DFT results

## CH3CH2I* → CH2CH2I* + H* on Mo(110) already carrying 10.7 × 10¹⁴ O adatoms/cm², cell cross-section 1.12 nm^2
RPBE//rev-vdW-DF2 results
remark: the layer has a lower arrangement that the search missed; the barrier may be too high, as the path starts above the reactants' lowest state; the layer rearranges into a higher form than its reference, and a lower one may exist; any barrier to entering the layer is left out; further bonds break past the saddle
saddle-point energy with respect to the gaseous reactant: 1.31 eV

## reaction N2H4* → 2 NH2* on Ru(0001) precovered with 2.0 tmm per nm², 1.02 nm² cell, tmm: trimethylenemethane
r²SCAN+rVV10//rev-vdW-DF2 results
remark: the same calculation in rev-vdW-DF2 missed its lab check on clean surfaces' barriers; any barrier to entering the layer is left out
saddle-point energy with respect to the gaseous reactant: -1.11 eV

## transfer of H from adsorbed Rh(Me-amd)(CO)2 to the surface, giving Rh(CH3NC(CH3)NCH2)(CO)2* and H*, on Rh(111) carrying 10.2 O per nm², 1.57 nm² cell, Me-amd: N,N'-dimethylacetamidinate
RPBE//rev-vdW-DF2 results
remark: any barrier to entering the layer is left out
saddle-point energy with respect to the gaseous reactant: 1.14 eV